{"compound": "AsP3", "space_group": "Pm", "system": "two-dimensional (2D) nanosheet, number of layers: 3", "method": "r2SCAN", "remark": "doubtful", "EA [eV]": 4.1}
{"compound": "InTeH", "space_group": "P1", "system": "zirconium-on-indium substitution (site 2 of 2), on 1 of 8 sublattice sites", "method": "LMBJ", "total spin moment per cell [Bohr magnetons]": 1, "largest local magnetic moment (spin contribution) [Bohr magnetons]": 0.568}
{"compound": "Ni3CoNb2 (10-10)", "space_group": "P63/mmc", "system": "4.1 Å thick film", "method": "PBEsol", "mean NN distance [Å]": 2.381, "film thickness measured between the outermost atomic centers [Å]": 2.767, "minimum interatomic distance [Å]": 2.324}
{"compound": "Al5NiTi", "space_group": "P4/mmm", "method": "HSEsol", "mean density of states in a window of roughly ±0.4 eV centred on E_F [states/eV per atom]": 0.362}
{"compound": "HfNi2Si2", "space_group": "I4/mmm", "system": "W substituting for Hf, 1 in 9", "method": "r²SCAN+SOC", "mean density of states in a window of roughly ±0.4 eV centred on E_F [states/eV per atom]": 0.504}
{"compound": "Si3Ge5O16", "space_group": "P1", "method": "mBEEF", "remark": "doubtful: it includes the strain energy of another functional's geometry", "E_form [eV/atom]": -2.3}
{"compound": "ZnSr", "system": "film with its surfaces parallel to the (001) planes, thickness ~12 Å, Hg replacing the outermost Zn atoms", "method": "PBEsol", "vacuum work function [eV]": 2.9}
{"compound": "CaBaN4", "space_group": "C2", "system": "neutral calcium self-interstitial, calculated in a cell of 24 atoms", "method": "PBEsol", "mean density of states in a window of roughly ±0.4 eV centred on E_F [states/eV per atom]": 0.511}